Calculated properties

Crystal  Space group  Functional  Remark  Phonon-limited electrical resistivity along a at 295 K [μΩ·cm]  b-axis phonon-limited resistivity at 295 K [μΩ·cm]  Phonon-limited electrical resistivity along c at 295 K [μΩ·cm]  Orientationally averaged phonon-limited resistivity at 295 K [μΩ·cm]
Nb₃B₄  Immm, #71  PBEsol + Boltzmann transport  the same calculation in r2SCAN missed its lab check  7.24  9.35  10.3  8.76